| Formula | Case | Theory | Remark | Result |
|---|---|---|---|---|
| the reaction RhCl(CO)2* → RhCl(CO)* + CO* on Rh(111) | - | harmonic transition-state theory on RPBE//rev-vdW-DF2 | - | log10 of the forward rate constant in s⁻¹ (200 °C) 10.4; log10 of the forward rate constant in s⁻¹ (300 °C) 10.9; log10 of the forward rate constant in s⁻¹ (400 °C) 11.2; log10 of the backward rate constant in s⁻¹ (300 °C, per site at unit coverages) 6.9; log10 of the reaction probability per collision from the gas (300 °C) 0.0 |
| dissociation step *SiH3CH3 → *CH3 + *SiH3 on the (100) facet of CoSi terminated by both Co and Si | - | harmonic transition-state theory on r2SCAN+rVV10//rev-vdW-DF2 | the same calculation in rev-vdW-DF2 missed its lab check on barriers; it probably has a faster way to split; the slab's lower magnetic state isn't used | log10 of the forward rate constant in s⁻¹ (200 °C) 2.3; log10 of the forward rate constant in s⁻¹ (300 °C) 4.1; log10 of the forward rate constant in s⁻¹ (400 °C) 5.4; log10 of the backward rate constant in s⁻¹ (300 °C, per site at unit coverages) 3.2; log10 of the reaction probability per collision from the gas (300 °C) -0.2 |
| the reaction Mo(N(CH3)2)3(NH2)* → Mo(N(CH3)2)3* + NH2* on Mo/N-terminated β-Mo2N(001) | - | harmonic transition-state theory on r2SCAN+rVV10//rev-vdW-DF2 | the same calculation in rev-vdW-DF2 missed its lab check on barriers | log10 of the forward rate constant in s⁻¹ (200 °C) 8.4; log10 of the forward rate constant in s⁻¹ (300 °C) 9.3; log10 of the forward rate constant in s⁻¹ (400 °C) 10.0; log10 of the backward rate constant in s⁻¹ (300 °C, per site at unit coverages) 5.8 |
| step in which adsorbed N2H4 and adsorbed O react to give adsorbed NH2NH and adsorbed OH on Mo(111) | - | harmonic transition-state theory on optB88-vdW//rev-vdW-DF2 | the same calculation in rev-vdW-DF2 missed its lab check on barriers | log10 of the forward rate constant in s⁻¹ (200 °C, per site at unit coverages) 13.0; log10 of the forward rate constant in s⁻¹ (300 °C, per site at unit coverages) 13.1; log10 of the forward rate constant in s⁻¹ (400 °C, per site at unit coverages) 13.0; log10 of the backward rate constant in s⁻¹ (300 °C, per site at unit coverages) 7.7 |
| Ti(CH3)Cl3* -> Ti(CH2)Cl3* + H* on γ-TiAl(110) with Al termination | - | harmonic transition-state theory on optB88-vdW//rev-vdW-DF2 | the same calculation in rev-vdW-DF2 missed its lab check on barriers | log10 of the forward rate constant in s⁻¹ (200 °C) -0.4; log10 of the forward rate constant in s⁻¹ (300 °C) 1.9; log10 of the forward rate constant in s⁻¹ (400 °C) 3.6; log10 of the backward rate constant in s⁻¹ (300 °C, per site at unit coverages) 1.5; log10 of the reaction probability per collision from the gas (300 °C) 0.0 |
| the reaction Mo(OH)Cl4* → MoOCl4* + H* on Si-terminated tetragonal MoSi2(112) | - | harmonic transition-state theory on rev-vdW-DF2 | this method missed its lab check on barriers | log10 of the forward rate constant in s⁻¹ (200 °C) 1.7; log10 of the forward rate constant in s⁻¹ (300 °C) 3.7; log10 of the forward rate constant in s⁻¹ (400 °C) 5.1 |
| step in which adsorbed IrF6 and adsorbed Zn react to give adsorbed IrF5 and adsorbed ZnF on Ir(111) | - | harmonic transition-state theory on optB88-vdW//rev-vdW-DF2 | the same calculation in rev-vdW-DF2 missed its lab check on barriers | log10 of the forward rate constant in s⁻¹ (200 °C, per site at unit coverages) 12.3; log10 of the forward rate constant in s⁻¹ (300 °C, per site at unit coverages) 12.2; log10 of the forward rate constant in s⁻¹ (400 °C, per site at unit coverages) 12.2; log10 of the backward rate constant in s⁻¹ (300 °C, per site at unit coverages) -1.4 |
| reaction PhEt* + O* → cyclo[C(CHCH3)CHCHCHCHCH]* + OH* on Ru(10-11) | PhEt: ethylbenzene | harmonic transition-state theory on r2SCAN+rVV10//rev-vdW-DF2 | the same calculation in rev-vdW-DF2 missed its lab check on barriers | log10 of the forward rate constant in s⁻¹ (200 °C, per site at unit coverages) 0.2; log10 of the forward rate constant in s⁻¹ (300 °C, per site at unit coverages) 2.5; log10 of the forward rate constant in s⁻¹ (400 °C, per site at unit coverages) 4.1; log10 of the backward rate constant in s⁻¹ (300 °C, per site at unit coverages) 1.7 |
| reaction Ti(N(CH3)2)2Cp(NH)* → Ti(HN(CH3)2)(N(CH3)2)CpN* on N/Ti-terminated TiN(100) | - | harmonic transition-state theory on optB88-vdW//rev-vdW-DF2 | the same calculation in rev-vdW-DF2 missed its lab check on barriers; a much lower path may exist | log10 of the forward rate constant in s⁻¹ (200 °C) -6.1; log10 of the forward rate constant in s⁻¹ (300 °C) -2.3; log10 of the forward rate constant in s⁻¹ (400 °C) 0.4; log10 of the backward rate constant in s⁻¹ (300 °C) 6.6 |
| the reaction SiClOCH(CH3)2* → SiOCH(CH3)2* + Cl* on Si-terminated C49-TiSi2(021) (axes a < c < b) | - | harmonic transition-state theory on r2SCAN+rVV10//rev-vdW-DF2 | the same calculation in rev-vdW-DF2 missed its lab check on barriers; the surface itself rearranges; the barrier may be too low, as DFT didn't follow the whole path | log10 of the forward rate constant in s⁻¹ (200 °C) 8.9; log10 of the forward rate constant in s⁻¹ (300 °C) 9.5; log10 of the forward rate constant in s⁻¹ (400 °C) 10.0; log10 of the backward rate constant in s⁻¹ (300 °C, per site at unit coverages) 4.1 |
| the reaction Al(hfac)I* → Al(hfac)* + I* on Al-terminated θ-CuAl2(001) | hfac: hexafluoroacetylacetonate | harmonic transition-state theory on rev-vdW-DF2 | this method missed its lab check on barriers | log10 of the forward rate constant in s⁻¹ (200 °C) 6.1; log10 of the forward rate constant in s⁻¹ (300 °C) 7.4; log10 of the forward rate constant in s⁻¹ (400 °C) 8.2; log10 of the backward rate constant in s⁻¹ (300 °C, per site at unit coverages) 12.0 |
| step Co(CH3C(O)CHC(CH2)O)* → Co* + CH3C(O)CHC(CH2)O* on the Al/Co-terminated CoAl(110) surface | - | harmonic transition-state theory on optB88-vdW//rev-vdW-DF2 | the same calculation in rev-vdW-DF2 missed its lab check on barriers; the saddle has no imaginary mode on a rigid slab; the program warned about an electronic state | log10 of the forward rate constant in s⁻¹ (200 °C) 6.7; log10 of the forward rate constant in s⁻¹ (300 °C) 7.6; log10 of the forward rate constant in s⁻¹ (400 °C) 8.2 |
| SiClI3_ad → SiI3_ad + Cl_ad on PtSi (011) (Si-terminated, axes b < a < c) | - | harmonic transition-state theory on RPBE//rev-vdW-DF2 | a pose with a barely broken bond is lower; the path may rise further; it probably has a faster way to split; only an estimate, as no saddle converged; the reactant is unbound in this method, so this means little | log10 of the forward rate constant in s⁻¹ (200 °C) 11.9; log10 of the forward rate constant in s⁻¹ (300 °C) 12.1; log10 of the forward rate constant in s⁻¹ (400 °C) 12.2 |
| the reaction CH3CHCH2N(CH3)CH3* → CH3N(CH3)CH2CHCH2* + H* on Ni/Si-terminated NiSi(111) | - | harmonic transition-state theory on RPBE//rev-vdW-DF2 | - | log10 of the forward rate constant in s⁻¹ (200 °C) -4.3; log10 of the forward rate constant in s⁻¹ (300 °C) -1.3; log10 of the forward rate constant in s⁻¹ (400 °C) 0.9; log10 of the backward rate constant in s⁻¹ (300 °C, per site at unit coverages) -0.9 |
| reaction SiN* → N* + Si* on Ru/Si-terminated CsCl-type RuSi(110) | - | harmonic transition-state theory on optB88-vdW//rev-vdW-DF2 | the same calculation in rev-vdW-DF2 missed its lab check on barriers; the saddle has no imaginary mode on a rigid slab | log10 of the forward rate constant in s⁻¹ (200 °C) 0.2; log10 of the forward rate constant in s⁻¹ (300 °C) 2.4; log10 of the forward rate constant in s⁻¹ (400 °C) 3.9; log10 of the backward rate constant in s⁻¹ (300 °C, per site at unit coverages) 8.7 |
| Ni(111): SiHOC(CH3)(CHC(CH3)(O))* -> SiOC(CH3)(CHC(CH3)(O))* + H* | - | harmonic transition-state theory on RPBE//rev-vdW-DF2 | - | log10 of the forward rate constant in s⁻¹ (200 °C) 8.9; log10 of the forward rate constant in s⁻¹ (300 °C) 9.7; log10 of the forward rate constant in s⁻¹ (400 °C) 10.2; log10 of the backward rate constant in s⁻¹ (300 °C, per site at unit coverages) 8.9 |
| dissociation of adsorbed cyclo[CCHCHCHCH] into cyclo[CCCHCHCH]* and H* on Al/Ni-terminated NiAl(110) | - | harmonic transition-state theory on rev-vdW-DF2 | this method missed its lab check on barriers | log10 of the forward rate constant in s⁻¹ (200 °C) 6.8; log10 of the forward rate constant in s⁻¹ (300 °C) 8.0; log10 of the forward rate constant in s⁻¹ (400 °C) 8.8; log10 of the backward rate constant in s⁻¹ (300 °C, per site at unit coverages) 7.9 |
| ZnBr_ads + H_ads → Zn_ads + HBr_ads on the (110) surface of tungsten | - | harmonic transition-state theory on rev-vdW-DF2 | this method missed its lab check on barriers; a lower path, on which other bonds change too, may exist; no saddle, and the path may rise further | log10 of the forward rate constant in s⁻¹ (200 °C, per site at unit coverages) -7.8; log10 of the forward rate constant in s⁻¹ (300 °C, per site at unit coverages) -3.9; log10 of the forward rate constant in s⁻¹ (400 °C, per site at unit coverages) -1.2; log10 of the backward rate constant in s⁻¹ (300 °C, per site at unit coverages) 12.5 |
| elementary step *SiCl3OC(CH3)(CHC(CH3)(O)) → *SiCl2OC(CH3)(CHC(CH3)(O)) + *Cl on the Si termination of IrSi(011) (cell axes b < a < c) | - | harmonic transition-state theory on r2SCAN+rVV10//rev-vdW-DF2 | the same calculation in rev-vdW-DF2 missed its lab check on barriers; a lower, chelated state may have been missed | log10 of the forward rate constant in s⁻¹ (200 °C) 3.3; log10 of the forward rate constant in s⁻¹ (300 °C) 4.9; log10 of the forward rate constant in s⁻¹ (400 °C) 6.0 |
| AlH3(N(CH3)3)* → AlH3* + N(CH3)3* on the Al-terminated RuAl(100) surface | - | harmonic transition-state theory on rev-vdW-DF2 | this method missed its lab check on barriers | log10 of the forward rate constant in s⁻¹ (200 °C) 6.8; log10 of the forward rate constant in s⁻¹ (300 °C) 8.1; log10 of the forward rate constant in s⁻¹ (400 °C) 9.0; log10 of the backward rate constant in s⁻¹ (300 °C, per site at unit coverages) 8.3; log10 of the reaction probability per collision from the gas (300 °C) 0.0 |
| the reaction SiHOC(CH3)(CHC(CH3)(O))* → acac* + SiH* on Co(0001) | acac: acetylacetonate | harmonic transition-state theory on rev-vdW-DF2 | this method missed its lab check on barriers | log10 of the forward rate constant in s⁻¹ (200 °C) 5.6; log10 of the forward rate constant in s⁻¹ (300 °C) 6.8; log10 of the forward rate constant in s⁻¹ (400 °C) 7.7; log10 of the backward rate constant in s⁻¹ (300 °C, per site at unit coverages) 8.6 |
| step in which adsorbed CH3CNCH3 and adsorbed O react to give adsorbed CH3NCCH2 and adsorbed OH on Cu(111) | - | harmonic transition-state theory on RPBE//rev-vdW-DF2 | - | log10 of the forward rate constant in s⁻¹ (200 °C, per site at unit coverages) 4.1; log10 of the forward rate constant in s⁻¹ (300 °C, per site at unit coverages) 5.4; log10 of the forward rate constant in s⁻¹ (400 °C, per site at unit coverages) 6.3; log10 of the backward rate constant in s⁻¹ (300 °C, per site at unit coverages) 9.9 |
| reaction CO* → C* + O* on Ni-terminated δ-Ni2Si(100) (axes b < a < c) | - | harmonic transition-state theory on rev-vdW-DF2 | this method missed its lab check on barriers; the surface itself rearranges; a much lower path may exist | log10 of the forward rate constant in s⁻¹ (200 °C) -12.4; log10 of the forward rate constant in s⁻¹ (300 °C) -8.3; log10 of the forward rate constant in s⁻¹ (400 °C) -5.4; log10 of the backward rate constant in s⁻¹ (300 °C, per site at unit coverages) 4.0; log10 of the reaction probability per collision from the gas (300 °C) -8.2 |
| AlH3Br* → AlH2Br* + H* on Al/Sc-terminated Al3Sc(111) | - | harmonic transition-state theory on rev-vdW-DF2 | this method missed its lab check on barriers; the saddle has no imaginary mode on a rigid slab; the saddle is mainly another motion than the bond's breaking | log10 of the forward rate constant in s⁻¹ (200 °C) 11.7; log10 of the forward rate constant in s⁻¹ (300 °C) 11.6; log10 of the forward rate constant in s⁻¹ (400 °C) 11.6; log10 of the backward rate constant in s⁻¹ (300 °C, per site at unit coverages) 7.7 |